Computed values

Q: What does rev-vdW-DF2 give for SiClN(CH3)2* → SiN(CH3)2* + Cl* on Ni/Si-terminated NiSi(111) (remark: not checked against measurements; the surface itself rearranges)?
A: The surface reaction energy ΔE, each adsorbate in its own cell is -0.33 eV.

Task: estimate the hybrid DFT (HSE06) result for interstitial Co in 4H-SiC (space group P63mc).
Answer: nearest-neighbour Co–C distance, charge state +1 2.11 Å and nearest-neighbour Co–C distance, charge state -1 1.99 Å

Task: estimate the r2SCAN+rVV10 on rescaled rev-vdW-DF2 geometries result for a single Ge_Al defect 2.3 Å beneath the Al-terminated (001) surface of θ-CuAl2 (remark: the same calculation in rev-vdW-DF2 missed its lab check on pure metals).
Answer: ΔE_sub (Ge from Ge(s), Al to Al(s)) 0.66 eV

Q: What does RPBE on r2SCAN geometries give for slip by [0001] on (01-10) in VSi2 (space group P6222) (between atomic planes 0.64 Å apart) (remark: not checked against measurements)?
A: The γ_us (normal relaxation only) is 2788 mJ/m².

Task: estimate the DFT-PBEsol result for In (space group I4/mmm) (body-centred tetragonal structure, in tension along [110], other stresses relaxed) (remark: not checked against measurements; in r2SCAN the structure is unstable, or nearly so, even before it's strained; so low a stress is rough, and there may be a later peak; the functionals may not fail in the same way; earlier instabilities weren't tested).
Answer: engineering strain at the peak of the tensile stress–strain curve 1.93 %

Task: estimate the r2SCAN+rVV10 result for the band of the Si-O stretch of O bonded to Hf and Si (mixed with the Hf-O stretch of O bonded to Hf and Si; one mode per cell) at the reacting site after the step O-H* + HfBr4 → O-HfBr3* + HBr on SiO2(101) (α-cristobalite, 4.9 single silanols/nm²) (cell area 1.6 nm²) (remark: not checked against measurements; the product may have lower forms).
Answer: I_IR per cell (E ⊥ surface) 400 km/mol

Task: estimate the DFT (r2SCAN) result for an In atom (bonded to 6 O; 3.32 Å from the defect) at an O vacancy (charge 0; the missing O was bonded to 1 In and 3 Zn; nearest metals Zn at 1.7 Å, Zn at 1.8 Å, In at 2.0 Å, Zn at 2.4 Å and In at 3.3 Å) in a-InZnO (In:Zn = 1:3) (remark: such values missed their lab check, which had only other elements; a learned potential made the glass; the sign means little, as η is near 1).
Answer: QCC C_Q for In-115 139 MHz and electric-field-gradient (EFG) asymmetry η 0.94

Task: estimate the r2SCAN-D4//PBE0-D3(BJ) result for the gas-phase reaction GeH4 + HF → GeH3F + H2.
Answer: enthalpy of reaction at 298 K -42.5 kJ/mol

Q: What does r2SCAN-D4//ωB97X-D3(BJ) give for the gas-phase abstraction Ru(CH3)Cp(CO)2 + OH → Ru(CH2)Cp(CO)2 + H2O (remark: the same calculation in ωB97M-V missed its lab check on transition metals' reaction enthalpies)?
A: The ΔH_rxn at 298 K is -81.4 kJ/mol.

Q: What does PBEsol ΔSCF on r2SCAN+rVV10 geometries give for a C atom (bonded to 3 H and N; 1.5 Å above the adsorbate-free surface's top heavy atom) of intact adsorbed Sn(NMe2)4 on (2×2)-O/Ru(0001) (0.25 ML, hcp hollow) (surface coverage 0.99 nm⁻²) (remark: its lab check passed, but had no case like this; at best metastable, as a reacted form is lower; a bond of the surface opens)?
A: The C 1s binding energy (referenced to the Fermi level, calibrated to one measured line) is 284.64 eV.

Q: What does r2SCAN+rVV10 give for an N atom (bonded to 2 H and C, and to Hf of the surface; donating an H bond to O) of intact adsorbed BuNH2 on hydroxylated monoclinic HfO2 (-111) facet with 2.3 terminal OH and 2.3 μ-OH groups per nm² (surface coverage 0.76 nm⁻²)?
A: The minimum N–H bond length is 1.02 Å, the max. N-H bond distance is 1.03 Å, the N-C bond distance is 1.48 Å, the adsorbate–surface N–Hf bond length is 2.36 Å, the r(H···O) as hydrogen-bond donor is 1.94 Å and the height h above the top non-H atom of the adsorbate-free slab is 0.5 Å.

Q: What does rev-vdW-DF2//r2SCAN+rVV10 give for the reaction Ru(CO)3(tmm·H)* + H2 → Ru(CO)2(tmm·H)(H2)* + CO on β-Si3N4(0001) with 6.0 OH and 6.0 NH per nm², carrying the product of O-H* + Ru(tmm)(CO)3 → O-Ru(CO)3(tmm·H)* (1.50 nm² cell) (remark: not checked against measurements; a lower path may exist; the ligand could probably leave far faster unaided; the slab has a lower form)?
A: The E_a from the adsorbed state is 1.16 eV and the ΔE_TS (vs. separated reactants) is 1.09 eV.